Simulation summary

Q: What does WC give for a free-standing 2D crystal of SnGeSb4Te8?
A: The ionisation energy is 4.80 eV.

Q: What does HISS give for a (001)-oriented film of Co2Pt (about 11 Å thick) (remark: doubtful: the run may have ended in a false, metastable or unconverged electronic or spin state)?
A: The DOS within ~0.2 eV of EF is 0.326 states/eV per atom, the spin polarization near the Fermi level is -43.45 % and the largest atomic spin magnetic moment is 2.349 Bohr magnetons.

Task: estimate the DFT-PBEsol result for a neutral Rh vacancy (site 2 of 3) in Sr3Rh8B6 [Fmmm] (34-atom cell).
Answer: DOS within ~0.4 eV of EF 0.271 states/eV per atom

Q: What does DFT-r2SCAN give for the (010) surface of Sr2AuIn3 [Cm] (7.3 Å film)?
A: The specific surface energy is 0.77 J m⁻².

Q: What does PET-OMat-S (machine-learned potential) give for the neutral Vac_Al defect in orthorhombic V7Al [Cmmm, #65] (32-atom cell, Al-rich)?
A: The energy of formation is 3.08 eV.

Q: What does r2SCAN+SOC give for the Mo_V defect in rhombohedral Hf2Nb2VC5 [R3m, #160] (1 in 4)?
A: The DOS within ~0.4 eV of EF is 0.297 states/eV per atom.

Task: estimate the DFT-HSE06 result for the tetragonal Ta5W3 (1 1 0) surface [P4/mmm, #123] (6.8 Å film) (remark: doubtful).
Answer: DOS within ~0.2 eV of EF 0.699 states/eV per atom

Q: What does DFT-HSE06 give for orthorhombic K2TaNbO6 [Imm2, #44]?
A: The theoretical maximum gap around the Fermi energy is 3.445 eV and the theoretical E_gap (HOMO-LUMO) is 3.445 eV.
As measured, KTa0.5Nb0.5O3 (alloy) has a band gap of 3.6 eV.

Task: estimate the DFT-HSE06 result for monoclinic Nb2Rh5Pt5 [C2/m, #12] (remark: doubtful: it includes the strain energy of another functional's geometry).
Answer: formation enthalpy -0.56 eV/atom

Q: What does DFT-PBEsol give for the Cr_Ti defect in trigonal TiPdGe [P31m, #157] (1 in 9)?
A: The DOS within ~0.4 eV of EF is 0.672 states/eV per atom, the spin polarization near the Fermi level is 6.04 %, the total magnetic moment per cell is 1.85 Bohr magnetons and the largest atomic spin magnetic moment is 2.844 Bohr magnetons.

Task: estimate the r2SCAN+D3(BJ) result for the Te_S defect (site 2 of 3) in wurtz-stannite Cu2CdSiS4 (1 in 16).
Answer: substitutional energy 1.50 eV

Task: estimate the SG4 result for Si substituting for Al in Zr5AlSn3 [P63/mcm] (1 in 4).
Answer: DOS within ~0.4 eV of EF 0.635 states/eV per atom